{"formula": "TaNiSi(210) surface", "sg": "Pnma, #62", "xc": "r²SCAN", "E_ads(N) from r2SCAN [eV]": -1.59}
{"formula": "LaMn6Sn2Ge4", "sg": "P6/mmm", "case": "(0001) surface, slab: large", "xc": "r²SCAN", "E_ads(N) from r2SCAN [eV]": -0.87, "E_ads(O) from r2SCAN [eV]": -1.54, "E_ads(N) − E_ads(O) (r2SCAN) [eV]": 0.673}
{"formula": "MgRh2Ge(110) surface", "sg": "Fm-3m, #225", "xc": "r²SCAN", "E_ads(N) from r2SCAN [eV]": 0.44, "E_ads(O) from r2SCAN [eV]": 0.36, "E_ads(N) − E_ads(O) (r2SCAN) [eV]": 0.08}
{"formula": "LiZr4Se8", "sg": "R-3m", "case": "(0001) surface", "xc": "r²SCAN", "E_ads(N) from r2SCAN [eV]": 0.35}
{"formula": "Zr2MoN2(001) surface", "sg": "P4/nmm, #129", "case": "slab: large", "xc": "r²SCAN", "E_ads(N) from r2SCAN [eV]": 0.66}